First-principles data

ThGeTe (I4/mmm, #139), (100) face, 8.3 Å thick; GGA-PBEsol (remark: doubtful: the cells may differ in a second way, such as a distortion that only some of them made, so their differences needn't come from the stated change); work function: 4.5 eV